Calculated properties

H|Si4Ge2|H at −3% strain with 8×10¹² holes per cm² by r2SCAN meta-GGA → Stark shift of E_g -212 meV
H|Si1Ge1|Cl at −2.8% strain with 12×10¹² electrons per cm² by r2SCAN meta-GGA → Stark shift of E_g -76 meV, capacitive equivalent thickness 1.65 nm
CN|Ge2|CN at +3% strain with 14.5×10¹² holes per cm² by our DFT code (LDA, rigid bands) → Stark shift of E_g -10 meV
CH3|Si3|H at −2.6% strain with 5×10¹² electrons per cm² by VASP (PBE, rigid bands) → Stark shift of E_g -3 meV
Cl|Si2Ge2|CN with 6×10¹² electrons per cm² by our DFT code (LDA, rigid bands) → Stark shift of E_g -124 meV
CN|Si1Ge1|H at +0.15% strain with 15×10¹² electrons per cm² by VASP (PBE, rigid bands) → Stark shift of E_g -31 meV, applied gate voltage -1.71 V, capacitive equivalent thickness 1.73 nm
H/Si3Ge2/H under 1% tensile strain at an electron density of 6×10¹² cm⁻² by our DFT code (LDA, rigid bands) → Stark shift of E_g -154 meV